Simulation summary

## indium gallium oxide (amorphous, 1 In per 2 Ga), O atom (neighbours Ga at 1.94 Å (which has 5 O), In at 2.20 Å (6 O), In at 2.22 Å (5 O), In at 2.46 Å (5 O); 1.55 Å from the defect) at an O vacancy (charge 0; the missing O was bonded to 2 In and 1 Ga; nearest metals Ga at 1.6 Å, In at 1.7 Å, In at 2.7 Å, In at 2.9 Å and Ga at 3.4 Å)
HSE06 ΔSCF on r2SCAN geometries results
remark: not checked against measurements; a learned potential made the glass
O 1s core-level binding energy shift relative to the O average in the defect-free film: -0.49 eV

## amorphous Ta2O5 with 4.7 OH per nm², surface Ta atom (bonded to 5 O, and to N of the adsorbate; 3.7 Å below the adsorbate-free surface's top heavy atom) beside the adsorbed product of the step O-Ti(NMe2)3* + H2O → O-Ti(NMe2)2(OH)* + HNMe2 (earlier: Ti(NMe2)4 binds at O-H and loses NMe2 as HNMe2), coverage 0.79 per nm²
r2SCAN on r2SCAN+rVV10 geometries results
remark: one small patch, and a learned potential made the glass; the surface is metastable, as it has a lower form; the product may have lower forms
ground-state q_Bader(Ta): 2.92 e
Ta Bader charge (core-hole state, incl. hole charge): 2.77 e

## slab model of the antipolar orthorhombic Pbca Hf₀.₅Zr₀.₅O₂ (100) surface (free-standing, 6 cation layers), top and bottom each with 2 extra O as peroxide per 27 Å² cell, alternating atomic layers of Hf and Zr, (hkl) in the 10.0 × 5.2 × 5.1 Å setting
one-shot HSE06 on r2SCAN+rVV10 orbitals and geometries results
remark: not checked against measurements; the bare film is only metastable
surface peroxide formation energy E_f per extra O atom (bare slab reference, O₂ reservoir, negative if favorable): 0.275 eV
ΔIP vs. bare film (bulk VBM reference, mean of both surfaces): 1.73 eV

## amorphous In-Ga oxide (In:Ga = 2:1), In atom (bonded to 5 O; 2.32 Å from the defect) at an O vacancy (charge +2; the missing O was bonded to 4 In; nearest metals In at 2.3 Å, In at 2.3 Å, In at 2.5 Å, In at 2.7 Å and Ga at 3.8 Å)
DFT (r2SCAN) results
remark: such values missed their lab check, which had only other elements; a learned potential made the glass
indium-115 quadrupolar coupling C_Q: -219 MHz
asymmetry η_Q of the quadrupole coupling tensor: 0.33